BaZnF4 (space group Pnma, no. 62) | hybrid DFT (HSE06) | ion-clamped dielectric constant 2.33 | optical refractive index 1.53 | optical anisotropy Δn 0.027 | reflectance in the transparent region below the gap 0.043 | electronic contribution to the polarizability 6.49 Å³ per formula unit; vs measured: BaZnF4 (Cmc21): refractive index 1.517 (at 530 nm, middle principal value)
ZrNi4Zn (space group F-43m, no. 216) | DFT (r2SCAN) | Drude plasma energy 2.9 eV | rms Fermi velocity √⟨v_F²⟩ 0.27 ×10⁶ m/s | ħω_ln 16 meV | coupling-weighted RMS phonon energy 20 meV | λ⟨ω²⟩ 96 meV² | λ-weighted median phonon energy 15 meV
BaBiAlS4 (space group P21/m, no. 11), p-type carriers | HSE06+SOC | thermoelectric power at 600 K and a carrier density of 1e+18 cm⁻³ 739 μV K⁻¹ | thermoelectric power at 600 K and a carrier density of 1e+19 cm⁻³ 541 μV K⁻¹ | thermoelectric power at 600 K and a carrier density of 1e+20 cm⁻³ 344 μV K⁻¹ | thermoelectric power at 600 K and a carrier density of 1e+21 cm⁻³ 154 μV K⁻¹
BaCaSi (space group Pnma, no. 62) | DFT (r2SCAN) | phonon free energy F_ph(50 K) 24 meV per atom | phonon free energy F_ph(100 K) 19 meV per atom | phonon free energy F_ph(200 K) -5 meV per atom | phonon free energy F_ph(298 K) -41 meV per atom | phonon free energy F_ph(600 K) -193 meV per atom | phonon free energy F_ph(1000 K) -455 meV per atom